Calculated properties

GaP in F-43m, 90° Shockley partial, Burgers vector 1/6⟨112⟩, line along ⟨110⟩, glide plane (111), core structure: glide set, with the double-period reconstruction, dipole array with cores 19 Å apart by dielectric-dependent r²SCAN hybrid on r²SCAN geometries (remark: the same calculation in HSE06 missed its lab check) -> highest filled level above the bulk valence band (over both cores, with a bulk gap of 2.35 eV) 0.50 eV, lowest empty level above the bulk valence band (over both cores, with a bulk gap of 2.35 eV) 1.77 eV
aluminium arsenide in No. 216, Shockley partial with its Burgers vector at 90° to the dislocation line, Burgers vector 1/6⟨112⟩, line along ⟨110⟩, glide plane (111), core structure: glide set, with the single-period reconstruction, dipole array with cores 20 Å apart by r2SCAN (remark: the same calculation in HSE06 missed its lab check; the cell has little or no gap, so it may not be converged; bands overlap or are partly filled) -> highest filled level above the bulk valence band (over both cores, with a bulk gap of 1.81 eV) 0.71 eV, lowest empty level above the bulk valence band (over both cores, with a bulk gap of 1.81 eV) 0.70 eV
indium(III) arsenide in No. 216, Shockley partial with its Burgers vector at 90° to the dislocation line, Burgers vector 1/6⟨112⟩, line along ⟨110⟩, glide plane (111), core structure: glide set, with the single-period reconstruction, dipole array with cores 21 Å apart by HSE06 on r²SCAN geometries (remark: this method missed its lab check; a filled level lies in the conduction band, which a lone core would probably empty; an electronic state is unsure) -> highest filled level above the bulk valence band (over both cores, with a bulk gap of 0.36 eV) 0.38 eV, lowest empty level above the bulk valence band (over both cores, with a bulk gap of 0.36 eV) 0.58 eV
boron nitride in No. 216, undissociated 60° dislocation, 1/2⟨110⟩(111) slip system, line along ⟨110⟩, most stable core structure found, dipole array with a core–core distance of 12 Å by HSE06 on r²SCAN geometries (remark: this method missed its lab check) -> highest filled level above the bulk valence band (over both cores, with a bulk gap of 5.79 eV) 1.93 eV, lowest empty level above the bulk valence band (over both cores, with a bulk gap of 5.79 eV) 3.48 eV